BaSrScTiO6 (F-43m) / r2SCAN meta-GGA / elastic Debye temperature θ_D: 576.8 K
SrCuO4 (P-1, No. 2) / SevenNet-0 (machine-learned potential) / elastic Debye temperature θ_D: 266.3 K
HgMg3Te4 (Pmm2, No. 25) / PET-OMat-S (machine-learned potential) / elastic Debye temperature θ_D: 155.2 K
SnSi2Ge3 (C2/m) / DFT (PBEsol) / elastic Debye temperature θ_D: 351.6 K
NbRhP (Pnma) / DFT (PBEsol) / elastic Debye temperature θ_D: 454.8 K
CsAgBr3 (I4/mmm) / PET-OMat-S (machine-learned potential) / elastic Debye temperature θ_D: 101.0 K
MgScZr (I4mm, No. 107) / DFT (PBEsol) / elastic Debye temperature θ_D: 342.2 K
Ag4Au2Cu (Immm) / EAM (force field) / elastic Debye temperature θ_D: 220.3 K
NbSn2 (Fddd, No. 70) / r2SCAN meta-GGA / elastic Debye temperature θ_D: 287.6 K
TaRuGe (P-6m2) / GAM / elastic Debye temperature θ_D: 400.6 K
Ta6W5Mo (Immm) / r2SCAN meta-GGA / elastic Debye temperature θ_D: 257.5 K
ScMnGe (Pnma) / MACE-MPA-0 (machine-learned potential) (remark: not the ground state) / elastic Debye temperature θ_D: 396.2 K
BiPS (Pnma, No. 62) / MACE-MPA-0 (machine-learned potential) (remark: doubtful: it relaxed to a cell whose proportions differ from the given one's by over 8%) / elastic Debye temperature θ_D: 176.4 K
Ra4Mg4Sb3PH4 (P3m1, No. 156) / PET-MAD-S 1.6 (machine-learned potential) / elastic Debye temperature θ_D: 200.5 K
Pd2Ni3 (Pm, No. 6) / MACE-MPA-0 (machine-learned potential) / elastic Debye temperature θ_D: 351.1 K
BaSrSn2F12 (R-3m) / DFT (PBEsol) / elastic Debye temperature θ_D: 269.7 K
Cd3Zn2Te5 (I-4m2, No. 119) / DFT (PBEsol) / elastic Debye temperature θ_D: 181.3 K
VRh5 (Cmmm, No. 65) / DFT (PBEsol) / elastic Debye temperature θ_D: 525.9 K
AlYO3 (C2/m, No. 12) / SevenNet-0 (machine-learned potential) / elastic Debye temperature θ_D: 508.9 K
Pd4Pt2Ge3 (Amm2) / r2SCAN meta-GGA / elastic Debye temperature θ_D: 263.6 K
MoIr2Rh4Ga (P4/mmm, No. 123) / r2SCAN meta-GGA / elastic Debye temperature θ_D: 438.7 K
CdNbVO6 (Amm2, No. 38) / PET-OMAD-S+D3(BJ) (machine-learned potential) / elastic Debye temperature θ_D: 224.6 K
BaGaAl (P-6m2) / DFT (PBEsol) / elastic Debye temperature θ_D: 257.6 K
Sr2Nb2O7 (C2/m, No. 12) / DFT (PBEsol) / elastic Debye temperature θ_D: 310.0 K
RbLiCuAs (P2_1/m, No. 11) / PET-MAD-S 1.6 (machine-learned potential) / elastic Debye temperature θ_D: 203.2 K
MgGeN2 (P2_1/c, No. 14) / DFT (PBEsol) / elastic Debye temperature θ_D: 574.1 K
Au3TaSe3S (R3m, No. 160) / HSE06 hybrid DFT / elastic Debye temperature θ_D: 164.0 K
La2Pd2Zn (C2/m, No. 12) / r2SCAN meta-GGA / elastic Debye temperature θ_D: 187.9 K
CaGaBSnO6 (R3) / SevenNet-0 (machine-learned potential) / elastic Debye temperature θ_D: 437.9 K
RaI3Br (P1, No. 1) / PET-MAD-S 1.6 (machine-learned potential) / elastic Debye temperature θ_D: 98.78 K
K2CaBr4 (C2/m) / DFT (PBEsol) / elastic Debye temperature θ_D: 166.7 K
Ti5Al (Cmmm, No. 65) / HSE06 hybrid DFT / elastic Debye temperature θ_D: 500.4 K